MoO2Br2 (Cc) by LDA -> computed smallest valence-to-conduction band gap at the same k-point 0.917 eV